r²SCAN+rVV10 run on monoclinic YScMn2CSi2 (Cm) finished: formation energy = -0.7 eV atom⁻¹
DFT-r2SCAN run on orthorhombic AgRh3NiPt4 (Fmm2) finished: formation energy = 0.0 eV atom⁻¹
DFT-r2SCAN run on Ni3Sn4 (R-3m) finished: formation energy = -0.2 eV atom⁻¹ [experimental value: Ni3Sn4 (phase not stated): formation enthalpy -168 kJ/mol (298 K, nominal composition Ni0.42Sn0.58, tin solution calorimetry)]
DFT (LDA) run on AgCuAl2Te4 (I-42m) finished: formation energy = -0.3 eV atom⁻¹